- Sc4InAlN6 in Cm: vdW-DF-cx effective mass of electrons 0.39 mₑ
- Fe2Pt2PdNi3 in Pmm2: PBEsol density of states within about 0.2 eV of the Fermi energy 0.867 states/eV per atom, spin polarisation near the Fermi level -56.14 %, maximum local spin moment 3.052 μ_B
- YIn2GaAs4 in Pmm2: MACE-MPA-0 (machine-learned potential) (remark: without LO-TO splitting) highest optical phonon frequency at Γ 179 cm^-1
- Sn2CGe in Pm: optB88-vdW average volume per atom 21.1 Å^3/atom
- K2MnPI in Ima2, (100) in-plane biaxial strain of +1%: PBE (remark: not the ground state) magnetic moment 1.00 μB/atom
- WMoO6 in P4mm, (001) in-plane biaxial strain of +1%: MACE-MPA-0 (machine-learned potential) average volume per atom 14.7 Å^3/atom
- LiPd4PBi2 in P4/mmm: MACE-MPA-0 (machine-learned potential) second-order elastic constant C11 65.14 GPa, second-order elastic constant C12 33.83 GPa, second-order elastic constant C13 20.72 GPa, second-order elastic constant C33 69.38 GPa, second-order elastic constant C44 -7.72 GPa
- ZrGe2N4 in R3m: HSE06 calculated VBM–CBM gap 1.84 eV